Simulation summary

Formula	Symmetry	Case	Theory	Remark	Result
hexagonal perovskite Ba5Ta4O15	-	barium-site sodium (site 1 of 3), site fraction 1/5	r²SCAN	doubtful	total magnetic moment per cell 0.998 μ_B
ScCo2In	P4/mmm, tetragonal	neutral vacancy on the cobalt sublattice, 32-atom supercell, elemental reference states	HSE	doubtful: it includes the strain energy of another functional's geometry	E_f 0.36 eV
Sc4AuZn3	P4/mmm	Mg substituting for Zn (site 3 of 3), 1 in 12	r2SCAN+SOC	-	N(E) within ~0.4 eV of E_F 0.667 states/eV per atom
Ta4WC2N3	Cm, monoclinic	neutral carbon on the nitrogen site (site 1 of 3), 30-atom supercell, elemental reference states	PET-OMAD-S (machine-learned potential)	-	E_f 2.07 eV
AuSbTe	C2/c, monoclinic	(110) surface plane, thickness t = 8.4 Å	HSE12	-	electron affinity χ 4.09 eV
SrAg3Ga	I4mm, tetragonal	(100) surface plane, thickness t = 9.4 Å	optB88-vdW	doubtful: it includes the strain energy of another functional's geometry	surface formation energy 0.81 J/m2
Mg5Sc6Al	Cmmm, orthorhombic	neutral hydrogen interstitial, cell size N_atoms = 36	GGA-PBEsol	-	N(E) within ~0.4 eV of E_F 0.927 states/eV per atom
Heusler TiCo2Al	Fm-3m	Hg substituting for Al, 1 in 8	GGA-PBEsol	-	N(E) within ~0.4 eV of E_F 0.593 states/eV per atom; spin polarisation in the vicinity of the Fermi level 35.48 %; total magnetic moment per cell 6.725 μ_B; maximum site-projected spin moment 0.533 μ_B
InGa3AsSb3	R3m	(11-20) surface, 8.6 Å film	GGA-PBEsol	-	ionization potential 4.67 eV
AgZn3InS5	P1, triclinic	zinc-site cadmium (site 1 of 6), site fraction 1/12	MACE-MPA-0 (machine-learned potential)	-	substitution energy E_sub 0.40 eV
Co2PtSi2	P4/mbm, tetragonal	(100) surface plane, thickness t = 16.5 Å	HSE	doubtful: a missing or small moment may come from starting with too little spin, or none	work function φ 4.67 eV
CaNiSi2	-	(11-20) film, about 8 Å thick (on the ordered crystal's own axes), with Sr for the outermost Ca	HSE	-	N(E) within ~0.2 eV of E_F 0.294 states/eV per atom